Simulation summary

chalcopyrite ZnSiP2 was studied in G₀W₀@r²SCAN, where its electron complexity factor (G0W0) equals 1.4, its G0W0 electron effective mass along the lightest direction equals 0.29 m_0, its G₀W₀ conduction-band effective mass in the heavy-mass direction equals 0.76 m_0, its assured electron Fermi-surface complexity factor Nv*K* at the G₀W₀ level equals 1.2 and its assured G0W0 electron DOS effective mass equals 0.42 m_0.
LiNbO3-type LiTaO3 was studied in DFT-r2SCAN, where its bulk modulus B0 equals 134 GPa. In the lab, it shows a bulk modulus of 124.6 GPa (single crystal, 298 K, constant E, Reuss value from measured single-crystal elastic constants).
rhombohedral ScIn(BO3)2 [R-3, No. 148] was studied in DFT-HSE06, where its volume equals 10 Å³/atom.
Within r²SCAN+rVV10, Cd2ZnSe3 [Cc] is found to have a shear elastic modulus of 18 GPa and an E-modulus of 50 GPa.
hexagonal Hf-Co-Bi compound Hf6CoBi2 [P-62m, No. 189] was studied in Eliashberg theory (on r²SCAN's linear response, with PBEsol's spin-orbit correction), where its Sommerfeld coefficient γ (r2SCAN, SOC-corrected where applicable) equals 18.64 mJ/(mol K²), its anisotropic Eliashberg Tc (r2SCAN, with any spin-orbit correction) equals 1.3 K, its electron-phonon coupling strength equals 0.57, its Tc from the isotropic Eliashberg equations using r2SCAN with any SOC correction applied equals 1.2 K, its London magnetic penetration depth of the defect-free crystal (r2SCAN plus any SOC correction) equals 77 nm and its ξ_clean (r²SCAN, incl. spin-orbit coupling correction, if any) equals 275 nm.
Within Boltzmann equation in PET-MAD, on a structure that the potential relaxed and DFT didn't, orthorhombic ordered Sr0.75Ca0.25O [Cmmm, No. 65] (temperature: 300, grain: 20) is found to have an off-diagonal fraction κOD/κL at 300 K (phonon Boltzmann transport, MLFF) of 5.00 %, a Γ_4ph/Γ_total of heat-carrying modes (300 K, BTE, ML potential) of 10.0 %, a cutoff MFP giving half of the total lattice thermal conductivity at 300 K by the BTE with a machine-learned force field of 34.9 nm, a MLIP lattice thermal conductivity in the a direction at 300 K from the phonon BTE of 6.38 W m⁻¹ K⁻¹, a κL along b at 300 K (BTE, MLIP) of 6.72 W m⁻¹ K⁻¹ and a κL,c(300 K) from MLIP + phonon BTE of 6.56 W m⁻¹ K⁻¹.
A (011) slab of orthorhombic aluminum selenide Al4Se3 [Pnnm, No. 58] was studied in r²SCAN+rVV10, where its surface energy γ equals 0.3 J/m2.
A (211) slab of tetragonal titanium tungsten boride Ti2WB2 [P4/mbm, No. 127] was studied in DFT-r2SCAN, where its work function φ equals 4.1 eV.
Within linear response in r²SCAN, rhombohedral ordered YSe0.8S0.2 [R-3m, No. 166] is found to have an electron-phonon coupling constant λ (r2SCAN) of 0.84.
spinel Ni2GeO4 was studied in DFT-HSE06, where its mean free path above which phonons carry half of the heat at 300 K (Boltzmann transport, HSE06) equals 188.6 nm, its HSE06-BTE ratio of four-phonon to total scattering for heat-conducting modes at T = 300 K equals 3.4 % and its ΔκL/κL from natural to isotopically pure composition (HSE06, 300 K) equals 3.09 %.
A (100) slab of defect chalcopyrite MnGa2Se4 was studied in r²SCAN+rVV10, where its surface energy γ equals 0.7 J/m2.
Within DFT-r2SCAN, Ti3Mn [Fm-3m] is found to have a highest magnetic moment on any atom of 3.39 Bohr magnetons, a Js of 0.22 T and an absolute DOS spin polarization at EF of 74 %.
Within r²SCAN+U, a (1-11) slab of rhodonite (MnSiO3) is found to have a surface energy γ of 0.8 J/m2.
Within r²SCAN with independent particles and G0W0's gap, at long wavelengths, Sr6HfO8 [Fm-3m] (gap: G0W0, wavelength: 193, thickness: 500) is found to have an index of refraction n(λ → ∞) at the independent-particle level of 1.77 and an IPA birefringence Δn(0) in the static limit of 0.000.
tetragonal zinc beryllium telluride ZnBe3Te4 [I-42m, No. 121] (temperature: 300) was studied in DFT-r2SCAN, where its r2SCAN-BTE phonon thermal conductivity at 300 K, maximised over all directions equals 22.23 W m⁻¹ K⁻¹, its isotropic average of the lattice thermal conductivity tensor at 300 K without isotopic disorder (phonon Boltzmann equation, r2SCAN meta-GGA) equals 24.10 W m⁻¹ K⁻¹, its Γ_4ph/Γ_total of heat-carrying phonons (r2SCAN, 300 K) equals 7.1 %, its cutoff MFP giving half of the total lattice thermal conductivity at 300 K by the BTE with the r2SCAN meta-GGA equals 151.0 nm, its r2SCAN phonon thermal conductivity in the a direction at 300 K from Boltzmann transport theory equals 22.23 W m⁻¹ K⁻¹ and its component of the lattice thermal conductivity tensor along b at 300 K (DFT-r2SCAN, BTE) equals 22.23 W m⁻¹ K⁻¹.
Ba3Cr2O8 [R-3m] was studied in DFT-r2SCAN, where its E_f equals -2.7 eV/atom.
Within r²SCAN+rVV10, the (11-21) surface of Ba3As2P [P-62m] (remark: may be polar) is found to have a surface energy γ of 0.8 J/m2.
Within DD-RSH-CAM with spin-orbit coupling, wurtz-stannite Cu2CdSiSe4 is found to have a computed DD-RSH-CAM direct–fundamental gap difference Eg,dir − Eg of 0.00 eV.
YAlO3 [Pnma] was studied in r²SCAN, quasi-harmonic to first order, where its mean linear thermal expansion coefficient at 300 K from r2SCAN equals 6.9 ppm/°C, its r²SCAN mean coefficient of linear thermal expansion (CLTE) between 300 and 1000 K equals 8.7 ppm/°C, its average Grüneisen parameter at 300 K (r2SCAN) equals 1.44 and its r2SCAN thermal pressure coefficient at 300 K equals 4.23 MPa/K. Experiment gives it a linear thermal expansion coefficient of 9 10⁻⁶/K (perovskite, single crystal).
tetragonal ordered Hf0.8Zr0.2C [I4/m, No. 87] was studied in r²SCAN+rVV10, where its E_f equals -1.1 eV/atom.
B2 LuZn [Pm-3m, No. 221] was studied in HSE06, intrinsic part, bands filled at 300 K, where its HSE06 SHC equals 129 ħ/e S/cm and its unconventional spin Hall conductivity (HSE06, spin polarisation along the spin flow) equals 0 ħ/e S/cm.
Within DFT-HSE06, tetragonal palladium vanadium oxide PdVO4 [I4_1md, No. 109] is found to have a computed bandgap energy of 1.6 eV.
orthorhombic Y5Si2Sb2 [Cmce, No. 64] was studied in DFT-r2SCAN, where its shear elastic modulus equals 39 GPa and its E-modulus equals 97 GPa.
Within DFT-r2SCAN, Nb2Ru3Zn [P-3m1] is found to have an E_f of -0.4 eV/atom.